{"compound": "RbBaCl3", "space_group": "P4/mbm, No. 127", "method": "HSE06 hybrid DFT", "calculated direct gap Eg,dir [eV]": 5.894}
{"compound": "TeAsCl", "space_group": "P3m1, No. 156", "method": "PBEsol+D3", "calculated direct gap Eg,dir [eV]": 0.950}
{"compound": "Ca2AgBiS4", "space_group": "P2/m", "system": "on the lattice of Ca2AgBiSe4", "method": "DFT (PBEsol)", "calculated direct gap Eg,dir [eV]": 0.956}
{"compound": "AgBiSe2", "space_group": "R3m, No. 160", "method": "HSE06 hybrid DFT", "calculated direct gap Eg,dir [eV]": 2.128}
{"compound": "Li2HgSiS2Se2", "space_group": "Fmm2", "method": "DFT (PBEsol)", "calculated direct gap Eg,dir [eV]": 1.512}
{"compound": "Ga6PAs5", "space_group": "C2", "system": "+3% uniaxial strain along [100]", "method": "QSGW", "calculated direct gap Eg,dir [eV]": 1.709}
{"compound": "C4H4TlI3N2", "space_group": "P-1, No. 2", "method": "GW (G0W0@r²SCAN)", "calculated direct gap Eg,dir [eV]": 4.006}
{"compound": "GaBr2I", "space_group": "C2/m", "system": "on the lattice of ScBr2I", "method": "DFT-LDA", "calculated direct gap Eg,dir [eV]": 1.749}